Q: What does PBEsol give for a dilute Ni solute in GaTi3N2 (space group P63/mmc)?
A: The heat of solution of nickel on the gallium sublattice is 0.54 eV, the heat of solution of nickel on the gallium sublattice at the solubility limit is 1.12 eV and the volume change per Ni atom substituting for Ga is -2.1 Å³.